First-principles data

Task: estimate the r²SCAN result for CaGe$_{2}$PtRu (I$\bar{4}$m2).
Answer: unscreened plasma energy of free electrons 4.11 eV, least unscreened plasma energy over polarisations 3.76 eV, lowest plasmon 14.83 eV, sunlight absorbed by an opaque piece 50 %, daylight through a 10 nm film 32 % and width of hyperbolic range 0.00 eV

Q: What does r²SCAN give for Mn2IrPt9 (P4/mmm)?
A: The shear modulus is 91.5 GPa, the Young's modulus is 244 GPa, the Poisson ratio is 0.33, the density is 19 g/cm³, the hydrostatic bulk modulus is 244 GPa and the universal anisotropy index is 0.23.

Task: estimate the r²SCAN result for olivine-type GeMg$_{2}$S$_{4}$.
Answer: electron density of states mass 0.97 m_e, effective density of conduction states at 300 K 2.4e+19 per cm³, distance to the next conduction band 0.15 eV, hole mass 1.4 m_e, hole density of states mass 1.5 m_e and effective density of valence states at 300 K 4.4e+19 per cm³

Task: estimate the r²SCAN result for BrO$_{4}$WY (C2/m).
Answer: field gradient Vzz (Y) 4.31 ×10²¹ V/m², field gradient's asymmetry (Y) 0.60, field gradient Vzz (W) 18.6 ×10²¹ V/m², field gradient's asymmetry (W) 0.27, field gradient Vzz (Br) 9.33 ×10²¹ V/m² and field gradient's asymmetry (Br) 0.36

Q: What does r²SCAN give for WN (Pnma)?
A: The reflectance (450 nm) is 50 %, the reflectance (550 nm) is 55 %, the reflectance (633 nm) is 60 % and the reflectance (650 nm) is 60 %.

Task: estimate the r²SCAN result for Ba$_{2}$Ge$_{2}$Zn (C2/m).
Answer: mean Bader charge (Ba) 1.18 e, mean Bader charge (Zn) -0.16 e and mean Bader charge (Ge) -1.11 e

Q: What does r2SCAN+rVV10 give for BrCl$_{2}$INb (Immm)?
A: The field gradient Vzz (Nb) is -3.95 ×10²¹ V/m², the field gradient's asymmetry (Nb) is 0.43, the quadrupole coupling size (Nb) is 30.5 MHz, the highest NQR line (Nb) is 5.01 MHz, the field gradient Vzz (I) is -31.0 ×10²¹ V/m² and the field gradient's asymmetry (I) is 0.04.

Q: What does r2SCAN+U+rVV10 give for Cl$_{8}$Cs$_{3}$MnNa$_{3}$ (R$\bar{3}$m)?
A: The energy above hull is 77 meV/atom and the density is 2.94 g/cm³.

Q: What does r2SCAN+rVV10 give for Ba4BiSbO (I4mm)?
A: The electron effective mass is 0.25 m_e.

Q: What does r²SCAN give for FeIrS$_{4}$ (P2$_{1}$/c)?
A: The magnetisation is 0.058 T and the spin polarisation at Fermi level is 55 %.

Task: estimate the r²SCAN result for LaAu8Al4 (I4/mmm).
Answer: width of hyperbolic range 0.00 eV and mean interband ε2 from 800 to 2500 nm 48

Q: What does r2SCAN shifted to the HSE06 gap with spin–orbit coupling give for Sn2Sb2Se5 (P-3m1)?
A: The refractive index at long wavelengths is 5.66, the electronic permittivity is 32.1, the refractive index at 589 nm is 5.21, the birefringence at long wavelengths is 0.313, the birefringence at 589 nm is 1.211 and the onset of direct absorption at 1 per μm is 0.46 eV.

Task: estimate the r²SCAN result for AlIn$_{2}$Sc$_{3}$ (P4/mmm).
Answer: elastic constant (C11) 110 GPa, elastic constant (C12) 54.0 GPa, elastic constant (C13) 57.5 GPa, elastic constant (C33) 118 GPa, elastic constant (C44) 67.9 GPa and elastic constant (C66) 55.5 GPa

Task: estimate the r2SCAN+rVV10 result for AuBaBi$_{2}$Pd (P2$_{1}$/m).
Answer: reflectance (450 nm) 46 %, reflectance (550 nm) 45 %, reflectance (633 nm) 48 % and reflectance (650 nm) 48 %

Task: estimate the r²SCAN result for HfPSbTi (P$\bar{6}$m2).
Answer: states at Fermi level with spin-orbit coupling 0.28 per eV per atom

Task: estimate the r²SCAN result for Fe5Zn4 (I4/mmm).
Answer: states at the Fermi level per eV per atom of its element (Fe 3d) 0.69 and states at the Fermi level per eV per atom of its element (Zn 3d) 0.011